DFT results

## Re2AuGa [#123]
LAK results
D(E) averaged from about 0.2 eV below to about 0.2 eV above EF: 0.782 states/eV per atom
average Fermi velocity: 4.562 10⁵ m/s

## Zn3InAlO6 [R3m], at 3 GPa
PET-MAD-S 1.6 (machine-learned potential) results
volume: 11.7 Å^3/atom